Calculated properties

We ran DFT (LDA) on CS2 in Pbcn and found that its harmonic average of the effective mass of holes over crystal directions is 1.480 mₑ.
We ran DFT-PBEsol on CsTlIn2ICl3 in Pm (remark: doubtful) and found that its harmonic average of the effective mass of holes over crystal directions is 1.916 mₑ.
When Zr2PtS4Se2 in Cm is calculated with GLLB-SC, the harmonic average of the effective mass of holes over crystal directions is 0.524 mₑ.
We ran r²SCAN+D3(BJ) on C8H4N2 in P21/c (at 3 GPa) and found that its harmonic average of the effective mass of holes over crystal directions is 1.207 mₑ.
When LiBrI6 in R-3m is calculated with DFT-r2SCAN, the harmonic average of the effective mass of holes over crystal directions is 1.675 mₑ.
When AgAu2AsS4 in Pmn2_1 is calculated with DFT-r2SCAN (remark: doubtful), the harmonic average of the effective mass of holes over crystal directions is 0.754 mₑ.
When C6HCl2N3O6 in C2 (at 1.5 GPa) is calculated with r²SCAN+D3(BJ)-ATM (remark: doubtful), the harmonic average of the effective mass of holes over crystal directions is 4.136 mₑ.
We ran DFT-r2SCAN on RbIBr in Cm (on the lattice of CsIBr) (remark: doubtful) and found that its harmonic average of the effective mass of holes over crystal directions is 0.610 mₑ.
When lithium niobite (LiNbO2) is calculated with mTASK, the harmonic average of the effective mass of holes over crystal directions is 0.648 mₑ.
When ordered Cu2ZnSi0.5Ge0.5S4 in C2 (+3% uniaxial strain along [010]) is calculated with DFT-r2SCAN, the harmonic average of the effective mass of holes over crystal directions is 0.769 mₑ, the strain energy E_s is 3.277 meV/atom and the uniaxial tensile stress (negative in compression) is 2.042 GPa.
We ran DFT-PBEsol on Ca3HfTiO7 in I4mm and found that its harmonic average of the effective mass of holes over crystal directions is 1.325 mₑ.
When Ti2Pt2InSb in I-42d is calculated with DFT-PBEsol, the harmonic average of the effective mass of holes over crystal directions is 0.787 mₑ.
When Cs2SrSnGeTe4 in Cm (on the lattice of Cs2SrSnGeSe4) is calculated with DFT-r2SCAN, the harmonic average of the effective mass of holes over crystal directions is 0.430 mₑ.
When H8TiN2F6 in P-3m1 is calculated with DFT (LDA) (remark: doubtful), the harmonic average of the effective mass of holes over crystal directions is 5.196 mₑ.
We ran DFT-PBEsol on Pb2CdS2Se in Imm2 (+0.75% shear strain between [001] and [100]) and found that its harmonic average of the effective mass of holes over crystal directions is 0.211 mₑ, its strain energy E_s is 0.155 meV/atom and its stress in shear is 0.269 GPa.
We ran DFT-PBEsol on NiSeO3 in Pnma (remark: not the ground state; doubtful) and found that its harmonic average of the effective mass of holes over crystal directions is 1.598 mₑ.
When C8H6N2O2S4 in P-1 (at 1.5 GPa) is calculated with r²SCAN+D3(BJ), the harmonic average of the effective mass of holes over crystal directions is 0.616 mₑ.
We ran DFT (LDA) on C5H10N2Te2 in C2/c (at 4 GPa) and found that its harmonic average of the effective mass of holes over crystal directions is 0.779 mₑ.
When LiHg2AlSe4 in I-4 is calculated with vdW-DF3-opt2, the harmonic average of the effective mass of holes over crystal directions is 0.308 mₑ.
When ScInS2 in R3m is calculated with DFT-r2SCAN, the harmonic average of the effective mass of holes over crystal directions is 0.314 mₑ.
We ran SCAN on ordered Ta0.5Nb0.5N in Imm2 (-3% biaxial strain in the (001) plane, other dimensions held) and found that its harmonic average of the effective mass of holes over crystal directions is 0.728 mₑ.
When wurtzite MgTe in P63mc is calculated with DFT-r2SCAN, the harmonic average of the effective mass of holes over crystal directions is 0.507 mₑ.
When C6F6 in P21/c is calculated with r²SCAN+D3(BJ) (remark: doubtful), the harmonic average of the effective mass of holes over crystal directions is 3.875 mₑ.
We ran AM05 on B2CS in I-42d and found that its harmonic average of the effective mass of holes over crystal directions is 0.333 mₑ.
When C10H2I2O2S2 in P2_1/c (at 4.5 GPa) is calculated with r²SCAN+D4, the harmonic average of the effective mass of holes over crystal directions is 1.487 mₑ.
When Ag2ZnSiSe2Te2 in C2 is calculated with DFT-r2SCAN (remark: doubtful), the harmonic average of the effective mass of holes over crystal directions is 0.276 mₑ.
We ran DFT (LDA) on P4SO6 in P2_1/c (at 2 GPa) and found that its harmonic average of the effective mass of holes over crystal directions is 0.748 mₑ.
When B2S2O9 in C2 (at 6 GPa) is calculated with r²SCAN+D3(BJ), the harmonic average of the effective mass of holes over crystal directions is 2.242 mₑ.
We ran DFT-HSE06 on SrIn2SnO6 in R-3 (remark: doubtful) and found that its harmonic average of the effective mass of holes over crystal directions is 1.747 mₑ.
When C6H6AlIO2 in P-1 (at 0.5 GPa) is calculated with rVV10 (remark: doubtful), the harmonic average of the effective mass of holes over crystal directions is 2.305 mₑ.
We ran DFT-PBEsol on Fr2NiF6 in Fm-3m (+0.75% biaxial strain in the (001) plane) and found that its harmonic average of the effective mass of holes over crystal directions is 3.103 mₑ, its strain energy E_s is -0.043 meV/atom and its ⟨σ_∥⟩ (tension positive) is 0.200 GPa.
We ran DFT-r2SCAN on SnSiGeO6 in P1 and found that its harmonic average of the effective mass of holes over crystal directions is 3.800 mₑ.